Cd$_5$S$_2$Se$_3$TeZn in Pm by DFT (PBEsol) => mean separation ⟨d⟩ between tellurium and its 4 closest neighbors 2.748 Å, mean separation ⟨d⟩ between sulfur and its 4 closest neighbors 2.519 Å
Ag$_2$MgSeSnTe$_3$ in Cm by hybrid DFT (HSE06) => mean separation ⟨d⟩ between tellurium and its 4 closest neighbors 2.795 Å, mean separation ⟨d⟩ between selenium and its 4 closest neighbors 2.633 Å
Ag$_2$CdSSeSnTe$_2$ in P1 by hybrid DFT (HSE06) => mean separation ⟨d⟩ between tellurium and its 4 closest neighbors 2.802 Å
Mg2Hg4S2TeSe3 in Cm by DFT (PBEsol) => mean separation ⟨d⟩ between tellurium and its 4 closest neighbors 2.769 Å, mean separation ⟨d⟩ between selenium and its 4 closest neighbors 2.637 Å
ordered AgAlTe$_{0.5}$Se$_{1.5}$ in Fmm2 by hybrid DFT (HSE06) => mean separation ⟨d⟩ between tellurium and its 4 closest neighbors 2.700 Å
GeSeSn$_2$Te$_3$ in Cm by DFT (PBEsol) => mean separation ⟨d⟩ between tellurium and its 4 closest neighbors 2.995 Å, mean separation ⟨d⟩ between selenium and its 4 closest neighbors 2.785 Å
ordered Sc$_2$Te$_{2.5}$Se$_{0.5}$ in C2 by hybrid DFT (HSE06) => mean separation ⟨d⟩ between tellurium and its 4 closest neighbors 2.914 Å, mean separation ⟨d⟩ between selenium and its 4 closest neighbors 2.752 Å
Hg$_2$O$_4$Te in P2/c by r2SCAN+D3(BJ) => mean separation ⟨d⟩ between tellurium and its 4 closest neighbors 1.835 Å